DFT results

PBE+D3 predicts that Na2Te [Fm-3m] has a unit-cell parameter a of 7.173 Å. In the lab, it shows a = 7.31 Å (fluorite, X-ray diffraction).
HSE06, corrected for spin-orbit coupling predicts that PtSe2 [P-3m1] (remark: it relaxed far from the starting structure) has a calculated smallest direct gap of 1.72 eV.
HSEsol gives rock-salt CsF [Fm-3m] a total (electronic + ionic) dielectric constant of 9.2. In experiments on it, the static permittivity is 8.108 (300 K).
revPBE+D3 gives L12 ZrRh3 [Pm-3m] a K0 of 238 GPa.